WC run on Ga₃B₄P₇ in R3m, on the lattice of Ga3B4As7 finished: calculated smallest direct gap = 0.845 eV
WC run on LiVTe₂ in P6₃/mmc, +2% biaxial strain in the (0001) plane finished: calculated band gap = 0.17 eV